Calculated properties

Crystal  Symmetry  System  Theory  Remark  Result  measured
Ti₅TaIn₄  P4/mmm, No. 123  -  PET-OMat-S (machine-learned potential)  -  ΔEf -0.11 eV atom⁻¹  -
MgY₂Cu₂  P4/mbm, No. 127  (1 0 0) surface, 11.4 Å film  r²SCAN  -  average nearest-neighbor distance 2.747 angstrom; separation of the film's two opposite outermost atomic planes 9.947 angstrom; shortest interatomic distance 2.569 angstrom  -
A-type yttrium oxide  -  Ta(Y), 1 in 18  LDA  doubtful: it includes the strain energy of another functional's geometry  energy of substitution 5.66 eV  -
Fe₃Co₂Ni  P3m1, No. 156  (112̄0) surface, 4.9 Å film  HSE  not the ground state  net spin moment 2.28 μB per atom  -
Sc₂InAl₂N₅  Imm2, No. 44  In(Sc)× (site 2 of 2), 50-atom cell, from the pure elements  r²SCAN  -  formation energy E_f 4.95 eV  -
Rh₄Ni  C2/m, No. 12  -  PET-OMat-S (machine-learned potential)  -  B0 232 GPa  -
CrPdAs  Pnma, No. 62  (0 0 1) surface, 11.3 Å film  HSE  doubtful: it includes the strain energy of another functional's geometry  surface energy 1.17 J m-2  -
high-pressure clinoenstatite (MgSiO3)  C2/c  Pb substituting for Si, 25% Pb  B3LYP  -  calculated largest energy gap near the Fermi level 3.997 eV; calculated highest occupied to lowest unoccupied eigenvalue gap 3.997 eV  undoped MgSiO3 (enstatite, Pbca): band gap = 8.8 eV (300 K, normal-incidence specular reflectance)